Simulation summary

Q: What does r2SCAN-D4/SMD//B3LYP-D4 give for the aqueous cleavage of the Si-Si bond of Si(AsH2)(SiH3)(OH)-SiH3 (a cluster model of silicon with arsenic) by OH⁻ (3 additional explicit H₂O, etchant at 1 mol L⁻¹, associative reaction path) (remark: this method missed its lab check)?
A: The ΔG_RC relative to isolated reactants (T = 25 °C) is -19.0 kJ mol⁻¹, the free energy of the Si–O bond-forming transition state TS1 relative to the isolated reactants at 25 °C is 37.3 kJ mol⁻¹, the ΔG for forming the first intermediate, an adduct, from the separate reactants at 25 °C is 4.6 kJ mol⁻¹, the ΔG(separated reactants → TS2) for Si–Si bond cleavage at 25 °C is 30.3 kJ mol⁻¹, the relative free energy of the bond-cleaved second intermediate bearing a new group on its center (25 °C, sum of isolated reactants set to zero) is 1.7 kJ mol⁻¹ and the free energy of the H-transfer transition state TS3 relative to the isolated reactants at 25 °C is -7.7 kJ mol⁻¹.

Task: estimate the PBE0-D3(BJ)/SMD//B3LYP-D4 result for the aqueous cleavage of the Si-O bond of Si(OH)F2-OSiH3 (a cluster model of SiO2) by HCl (3 further explicit waters, etchant at 1 mol/L, its parts already together, associative path) (remark: this method missed its lab check).
Answer: ΔG_RC relative to isolated reactants (T = 25 °C) 14.7 kJ mol⁻¹, free energy of the Si–Cl bond-forming transition state TS1 relative to the isolated reactants at 25 °C 52.6 kJ mol⁻¹, ΔG_IM relative to the sum of the isolated reactants (adduct intermediate, T = 25 °C) 48.6 kJ mol⁻¹, ΔG‡ of the second TS (Si–O scission with H transfer, 25 °C) measured from the separated reactants 89.3 kJ mol⁻¹ and ΔG of the product complex vs. separated reactants (25 °C) 55.1 kJ mol⁻¹

Q: What does ωB97M-V/SMD//B3LYP-D4 give for aqueous-phase scission of the germanium–silicon bond in Ge(SiH3)(OH)2-SiH3 (a molecular model for SiGe) by the F⁻ ion (2 additional explicit H₂O, etchant at 1 mol L⁻¹, associative reaction path) (remark: this method missed its lab check)?
A: The ΔG_RC relative to isolated reactants (T = 25 °C) is 7.3 kJ mol⁻¹, the free energy of the Ge–F bond-forming transition state TS1 relative to the isolated reactants at 25 °C is 27.2 kJ mol⁻¹, the ΔG for forming the first intermediate, an adduct, from the separate reactants at 25 °C is 22.8 kJ mol⁻¹, the relative free energy of TS2 at 25 °C (Ge-Si cleavage, separated reactants taken as zero) is 105.8 kJ mol⁻¹, the relative free energy of the bond-cleaved second intermediate bearing a new group on its center (25 °C, sum of isolated reactants set to zero) is 100.4 kJ mol⁻¹ and the free energy of the H-transfer transition state TS3 relative to the isolated reactants at 25 °C is 107.5 kJ mol⁻¹.

Task: estimate the DLPNO-CCSD(T)/CBS//B3LYP-D4 plus ωB97M-V/SMD solvation result for the aqueous cleavage of the Si-F bond of SiF3-F by HO2⁻ (keeping its O-O bond) (3 additional explicit H₂O, etchant at 1 mol L⁻¹, associative reaction path) (remark: this method missed its lab check).
Answer: ΔG_RC relative to isolated reactants (T = 25 °C) 19.8 kJ mol⁻¹, ΔG for forming the first intermediate, an adduct, from the separate reactants at 25 °C -75.2 kJ mol⁻¹, ΔG of TS2 vs. separated reactants (Si–O formation, 25 °C) -58.5 kJ mol⁻¹, ΔG(IM2) relative to isolated reactants (adduct, T = 25 °C) -71.9 kJ mol⁻¹, Gibbs energy ΔG of transition state 3 (involving 3 hydrogen transfers) at 25 °C referenced to the reactants at infinite separation -35.7 kJ mol⁻¹ and G_rel of the 3rd intermediate (adduct, T = 25 °C, zero at isolated reactants) -69.8 kJ mol⁻¹

Q: What does ωB97M-V/C-PCM//B3LYP-D4 give for the breaking of the Si-O bond of Si(OH)F2-OH with H3PO4 as the aqueous etchant (3 additional explicit H₂O, etchant at 1 mol L⁻¹, associative reaction path) (remark: this method missed its lab check)?
A: The ΔG_RC relative to isolated reactants (T = 25 °C) is 14.1 kJ mol⁻¹, the free energy of the Si–O bond-forming transition state TS1 relative to the isolated reactants at 25 °C is 27.6 kJ mol⁻¹, the ΔG for forming the first intermediate, an adduct, from the separate reactants at 25 °C is 16.3 kJ mol⁻¹, the ΔG(IM2) relative to isolated reactants (adduct, T = 25 °C) is 31.3 kJ mol⁻¹, the G_rel of the 3rd intermediate (adduct, T = 25 °C, zero at isolated reactants) is 30.8 kJ mol⁻¹ and the TS3 free energy vs. free reactants (Si-O bond rupture, 25 °C) is 30.4 kJ mol⁻¹.

Task: estimate the ωB97M-V/C-PCM//B3LYP-D4 result for the aqueous cleavage of the Si-N bond of SiF3-NHSiH3 (a cluster model of silicon nitride) by NH2O⁻ (3 further explicit waters, etchant at 1 mol/L, associative path) (remark: this method missed its lab check).
Answer: ΔG_RC relative to isolated reactants (T = 25 °C) -6.9 kJ mol⁻¹, Gibbs free energy of the first transition state (Si-N bond formation and H transfer) relative to the separated reactants at 25 °C 5.5 kJ mol⁻¹, ΔG for forming the first intermediate, an adduct, from the separate reactants at 25 °C -42.5 kJ mol⁻¹, Gibbs energy of the second transition state relative to the separated reactants (Si-O forms and Si-N breaks, 25 °C) -23.9 kJ/mol, ΔG(IM2) relative to isolated reactants (adduct, T = 25 °C) -76.6 kJ mol⁻¹ and free energy of the Si–O bond-forming transition state TS3 relative to the isolated reactants at 25 °C -43.7 kJ mol⁻¹

Task: estimate the ωB97M-V/C-PCM//B3LYP-D4 result for the aqueous cleavage of the Si-Ge bond of SiHF2-GeH3 (a cluster model of SiGe) by OH⁻ (3 further explicit waters, etchant at 1 mol/L, associative path) (remark: this method missed its lab check).
Answer: ΔG_RC relative to isolated reactants (T = 25 °C) 39.8 kJ mol⁻¹, ΔG for forming the first intermediate, an adduct, from the separate reactants at 25 °C -63.3 kJ mol⁻¹, relative free energy of TS2 at 25 °C (Si-Ge cleavage, separated reactants taken as zero) -42.2 kJ mol⁻¹, relative free energy of the bond-cleaved second intermediate bearing a new group on its center (25 °C, sum of isolated reactants set to zero) -59.4 kJ mol⁻¹, free energy of the H-transfer transition state TS3 relative to the isolated reactants at 25 °C -60.2 kJ mol⁻¹ and ΔG of the product complex vs. separated reactants (25 °C) -161.3 kJ mol⁻¹

Q: What does PBE0-D3(BJ)/SMD//B3LYP-D4 give for the aqueous cleavage of the Si-N bond of Si(OH)3-NHSiH3 (a cluster model of silicon nitride) by NH2OH (by its O) (3 further explicit waters, etchant at 1 mol/L, associative path) (remark: this method missed its lab check)?
A: The ΔG_RC relative to isolated reactants (T = 25 °C) is 8.6 kJ mol⁻¹, the free energy of the Si–O bond-forming transition state TS1 relative to the isolated reactants at 25 °C is 76.3 kJ mol⁻¹, the ΔG for forming the first intermediate, an adduct, from the separate reactants at 25 °C is 52.3 kJ mol⁻¹, the G(TS2) − G(separated reactants) for H transfer at 25 °C is 49.8 kJ mol⁻¹, the ΔG(IM2) relative to isolated reactants (adduct, T = 25 °C) is 38.5 kJ mol⁻¹ and the TS3 free energy vs. free reactants (Si-N bond rupture, 25 °C) is 42.9 kJ mol⁻¹.

Q: What does DLPNO-CCSD(T)/CBS//B3LYP-D4 plus ωB97M-V/SMD solvation give for aqueous-phase scission of the silicon–nitrogen bond in Si(CH3)(OH)2-NHSiH3 (a molecular model for SiCN) by the F⁻ ion (3 additional explicit H₂O, etchant at 1 mol L⁻¹, associative reaction path) (remark: this method missed its lab check)?
A: The ΔG_RC relative to isolated reactants (T = 25 °C) is 28.1 kJ mol⁻¹, the free energy of the Si–F bond-forming transition state TS1 relative to the isolated reactants at 25 °C is 59.0 kJ mol⁻¹, the ΔG for forming the first intermediate, an adduct, from the separate reactants at 25 °C is 50.6 kJ mol⁻¹, the G(TS2) − G(separated reactants) for H transfer at 25 °C is 81.9 kJ mol⁻¹, the ΔG(IM2) relative to isolated reactants (adduct, T = 25 °C) is 74.2 kJ mol⁻¹ and the ΔG of the product complex vs. separated reactants (25 °C) is -0.1 kJ mol⁻¹.

Task: estimate the PBE0-D3(BJ)/SMD//B3LYP-D4 result for the wet-etch step in which H3PO4 in water breaks the Si-N bond of the SiCN cluster model Si(NH2)3-NHCH3 (3 additional explicit H₂O, etchant at 1 mol L⁻¹, associative reaction path) (remark: this method missed its lab check).
Answer: ΔG_RC relative to isolated reactants (T = 25 °C) -39.0 kJ mol⁻¹, Gibbs free energy of the first transition state (Si-O bond formation and H transfer) relative to the separated reactants at 25 °C -12.3 kJ mol⁻¹, ΔG for forming the first intermediate, an adduct, from the separate reactants at 25 °C -96.4 kJ mol⁻¹, G(TS2) − G(separated reactants) for H transfer at 25 °C -73.4 kJ mol⁻¹, ΔG(IM2) relative to isolated reactants (adduct, T = 25 °C) -78.8 kJ mol⁻¹ and free energy of the Si–O bond-forming transition state TS3 relative to the isolated reactants at 25 °C -55.5 kJ mol⁻¹

Q: What does PBE0-D3(BJ)/SMD//B3LYP-D4 give for the aqueous oxidation of the Si-H bond of Si(SiH3)3-H (a cluster model of silicon) by H2O2 with NH3 (3 further explicit waters, etchant at 1 mol/L, its parts already together, multistep oxidation) (remark: this method missed its lab check)?
A: The ΔG_RC relative to isolated reactants (T = 25 °C) is 32.6 kJ mol⁻¹, the free energy of the Si–O bond-forming transition state TS1 relative to the isolated reactants at 25 °C is 73.6 kJ mol⁻¹, the ΔG_IM relative to the sum of the isolated reactants (adduct intermediate, T = 25 °C) is 60.5 kJ mol⁻¹, the ΔG‡ of TS2 measured from the separated reactants at 25 °C (H–O formation with Si–H and O–O scission) is 109.4 kJ mol⁻¹ and the ΔG of the product complex vs. separated reactants (25 °C) is -379.9 kJ mol⁻¹.

Task: estimate the ωB97M-V/C-PCM//B3LYP-D4 result for the Ge(SiH3)(OH)2-SiH3 + HO2⁻ reaction in aqueous solution (Ge–Si bond oxidation, SiGe cluster model) (microsolvated by 6 additional H2O, c(etchant) = 1 mol/L, oxidation in multiple steps) (remark: this method missed its lab check).
Answer: ΔG_RC relative to isolated reactants (T = 25 °C) 3.6 kJ mol⁻¹, free energy of the Si–O bond-forming transition state TS1 relative to the isolated reactants at 25 °C 6.5 kJ mol⁻¹, Gibbs energy change on forming the intermediate (bond not yet broken) from the isolated reactants at 25 °C -4.6 kJ mol⁻¹, Gibbs energy of the second transition state relative to the separated reactants (Ge-O forms, Ge-Si breaks, O-O breaks and H transfer, 25 °C) 5.7 kJ/mol and ΔG of the product complex vs. separated reactants (25 °C) -463.7 kJ mol⁻¹

Q: What does PBE0-D3(BJ)/SMD//B3LYP-D4 give for the aqueous cleavage of the Si-N bond of Si(SiH3)(NH2)2-NHSiH3 (a cluster model of silicon-rich nitride) by HF with H3O⁺ (extra explicit H2O: 3, etchant: 1 mol/L, preassociated, mechanism: associative) (remark: this method missed its lab check)?
A: The ΔG_RC relative to isolated reactants (T = 25 °C) is -28.9 kJ mol⁻¹, the ΔG for forming the first intermediate, an adduct, from the separate reactants at 25 °C is -91.8 kJ mol⁻¹, the ΔG of TS2 vs. separated reactants (Si–O formation, 25 °C) is -56.2 kJ mol⁻¹, the ΔG(IM2) relative to isolated reactants (adduct, T = 25 °C) is -70.7 kJ mol⁻¹, the G_rel of the 3rd intermediate (adduct, T = 25 °C, zero at isolated reactants) is -61.5 kJ mol⁻¹ and the G(TS4) − G(separated reactants) at 25 °C (TS4 involving 2 H transfers) is -62.2 kJ mol⁻¹.

Q: What does LC-ωPBE-D3(BJ)/SMD//B3LYP-D4 give for the aqueous cleavage of the Hf-N bond of Hf(OH)3-NH2 (a cluster model of the oxidised surface of a nitride of Hf) by HCl (3 further explicit waters, etchant at 1 mol/L, its parts already together, a path on which the metal first binds the new group) (remark: this method missed its lab check; includes the metal's uptake of water; the metal may hold too few waters)?
A: The ΔG_RC relative to isolated reactants (T = 25 °C) is -170.1 kJ mol⁻¹, the free energy of the Hf–Cl bond-forming transition state TS1 relative to the isolated reactants at 25 °C is -125.9 kJ mol⁻¹, the intermediate free energy referenced to the free reactants (bond not yet broken, entering group other than water bonded to the metal, 25 °C) is -167.9 kJ mol⁻¹, the ΔG‡ of the second TS (Hf–N scission with H transfer, 25 °C) measured from the separated reactants is -106.5 kJ mol⁻¹ and the ΔG of the product complex vs. separated reactants (25 °C) is -164.9 kJ mol⁻¹.

Q: What does ωB97M-V/SMD//B3LYP-D4 give for the aqueous cleavage of the Sn-O bond of Sn(OH)3-OZn(OH)(H2O)2 (a cluster model of an oxide of In, Ga, Zn or Sn, such as IGZO or ITO) by F⁻ (3 additional explicit waters, etchant concentration 1 mol/L, via initial coordination of the entering group to the metal) (remark: this method missed its lab check; includes the metal's uptake of water; the metal may hold too few waters; forms with a further bridge, which can be much lower, were left out)?
A: The ΔG_RC relative to isolated reactants (T = 25 °C) is -81.4 kJ mol⁻¹, the free energy of the Sn–F bond-forming transition state TS1 relative to the isolated reactants at 25 °C is -44.3 kJ mol⁻¹, the intermediate free energy referenced to the free reactants (bond not yet broken, entering group other than water bonded to the metal, 25 °C) is -98.6 kJ mol⁻¹, the relative free energy of TS2 at 25 °C (Sn-O cleavage, separated reactants taken as zero) is -42.1 kJ mol⁻¹ and the ΔG of the product complex vs. separated reactants (25 °C) is -83.2 kJ mol⁻¹.

Task: estimate the DLPNO-CCSD(T)/CBS//B3LYP-D4 plus ωB97M-V/SMD solvation result for Ge–O bond cleavage in Ge(OH)3-OSiH3 (a cluster model of SiGe oxide) by aqueous OH⁻ (3 additional explicit H₂O, etchant at 1 mol L⁻¹, associative reaction path) (remark: this method missed its lab check).
Answer: ΔG_RC relative to isolated reactants (T = 25 °C) -8.9 kJ mol⁻¹, Gibbs free energy of the first transition state (Ge-O bond formation and H transfer) relative to the separated reactants at 25 °C 29.8 kJ mol⁻¹, ΔG_IM relative to the sum of the isolated reactants (adduct intermediate, T = 25 °C) -15.6 kJ mol⁻¹, relative free energy of TS2 at 25 °C (Ge-O cleavage, separated reactants taken as zero) 6.7 kJ mol⁻¹ and ΔG of the product complex vs. separated reactants (25 °C) -15.9 kJ mol⁻¹